DFT results

With r²SCAN+rVV10, we obtain for RuAuSb6 (space group C2/m) an average Bader volume of Ru of 19.7 Å³, an average Bader volume of Au of 24.4 Å³ and an average Bader volume of Sb of 27.5 Å³.